DFT results

formula & space group & functional & computed least direct gap [eV] & density [g/cm³] \\
\hline
Be1 Cd1 Si1 Te4 & No. 82 & HSE06+D3 & 1.57 & 5.60 \\